Simulation summary

Zn on Al's site next to Zn on Al's site in wurtzite AlN (P63mc) (charge -1, spin 1/2, about Cs symmetry, nucleus: Al with 4 N at 1.86 to 1.90 Å, 1.86 Å from the atom with the most spin, mean of 2 alike) was studied in DD-PBE0 on HSE06 geometries (remark: the isotropic part lacks core polarization), where its isotropic component of the aluminum-27 hyperfine interaction equals -22.4 MHz and its ²⁷Al dipolar hyperfine coupling b (A∥ = a_iso + 2b) equals 0.54 MHz.